According to PBEsol, intermetallic Rb₂Au₃Tl in Pmma, #51 (r2SCAN-relaxed structure, a < b < c) has a ballistic conductance per unit area across the (001) plane of 0.0730 ×10¹⁵ S/m², a ballistic conductance per unit area across the (100) plane of 0.106 ×10¹⁵ S/m², a ballistic conductance per unit area across the (010) plane of 0.0696 ×10¹⁵ S/m², a ballistic conductance per unit area across the (110) plane of 0.0971 ×10¹⁵ S/m², a ballistic conductance per unit area across the (101) plane of 0.0982 ×10¹⁵ S/m² and a ballistic conductance per unit area across the (011) plane of 0.0693 ×10¹⁵ S/m².